LiBaOH [P4/nmm] by LDA => calculated widest gap near the Fermi level 1.985 eV, calculated gap between filled and empty levels 1.985 eV
Mo4GaGeC2 [P-6m2] by r2SCAN+SOC => density of states within about 0.2 eV of the Fermi level 0.517 states/eV per atom
MgYPd4Sn2 [R-3m], (11-20)-oriented surface, 4.6 Å film by r2SCAN+D3(BJ)-ATM (remark: doubtful) => density of states within about 0.2 eV of the Fermi level 0.568 states/eV per atom
Mg15Sb [P-6m2], neutral magnesium vacancy (site 2 of 5), 48-atom cell, Sb-rich by mBEEF => formation energy 0.91 eV
MgCdSSe [Pmn2_1], (100)-oriented surface, 4.2 Å film by HSEsol => ionization energy 6.88 eV
HfZrSbAs [P-6m2], (11-20)-oriented surface, 3.9 Å film by PBEsol => calculated band gap 0.00 eV
RhCo8 [I4/mmm] by SevenNet-0 (machine-learned potential) => formation energy 0.00 eV per atom
Al2Se3 [P3m1], sheet, 2 layers by LDA => cleavage energy 0.35 J/m²
PtS2 [P6_3mc], sheet, 1 layer by r2SCAN+D3(BJ) => cleavage energy 0.41 J/m²
VPd6Cu5 [Cmmm], (010)-oriented surface, 11.7 Å film by HSE06 => work function 4.58 eV
Ba3Zn4Ga2 [C2/m], germanium substitutional on gallium, 25% Ge by HSE06 => density of states within about 0.4 eV of the Fermi level 0.564 states/eV per atom
LaCu2Zn4 [I4/mmm], (101)-oriented surface, 4.0 Å film by HSE06 => calculated band gap 0.00 eV